First-principles data

The (113) surface of SrPb7Zr4Ti4O24 [Fmm2] was studied in DFT-r2SCAN, where its surface energy per unit area equals 1.1 J/m².
Within DFT-r2SCAN, orthorhombic Y5Si2Te2 [Cmce, #64] is found to have a K0 of 61 GPa.
MoSi2-type Zr2Pd [I4/mmm] was studied in DFT-PBEsol, where its modulus of elasticity in shear equals 52 GPa and its Young modulus equals 139 GPa.
The (100) surface of AgAlSiSe4 [I-4] (another cut) was studied in r²SCAN+rVV10, where its surface energy per unit area equals 0.8 J/m².
Within the study of adsorption in the RPA (on RPBE's orbitals and structures), a (001)-oriented surface of orthorhombic Ni5SrAs3 [Cmcm, #63] is found to have an energy of on-top CO relative to the most favourable alternative site in the random-phase approximation of -0.18 eV.
Within r²SCAN+rVV10, trigonal Cr2PtO8 [P-3, #147] is found to have an interlayer slip barrier per unit area of 7.75 meV/Å².
Within r²SCAN+rVV10, (NH4)2C4O6N8·2H2O [P-1] is found to have a net magnetization of 0.0 μ_B/atom.
Ir2Zn5 [C2/c] was studied in DFT-r2SCAN, where its K0 equals 126 GPa.
A (112)-oriented surface of tetragonal Al3Ga2ZnTa2 [P-4m2, #115] was studied in DFT-r2SCAN, where its surface energy per unit area equals 1.8 J/m².
Within r²SCAN+rVV10, monoclinic AuTlTe3 [C2/c, #15] is found to have a net magnetization of 0.0 μ_B/atom.
β1-Mg3Nd was studied in DFT-r2SCAN (remark: 4f moments left out), where its net magnetization equals 0.0 μ_B/atom.
The Zn interstitial in WZ indium monophosphide was studied in r²SCAN+rVV10, against HSE06's band edges, where its donor ionisation energy (EC − ED) equals 0.45 eV and its min(ET − EV, EC − ET) for the deepest defect level equals 0.73 eV.
La10MgTi7O30 [P3] was studied in DFT-HSE06, where its theoretical band gap equals 3.7 eV.
Within r²SCAN+rVV10, a (031)-oriented surface of orthorhombic Bi2PbCs2 [Ibam, #72] (remark: may be polar) is found to have a surface energy per unit area of 0.2 J/m².
In experiments on SiC (hexagonal, P63mc), the mean surface energy is 3 J/m². Within r²SCAN+rVV10, a (10-10)-oriented surface of 4H-carborundum is found to have a surface energy per unit area of 3.4 J/m².
AgIn3As2Te2 [P-4m2] was studied in DFT-r2SCAN, where its net magnetization equals 0.0 μ_B/atom.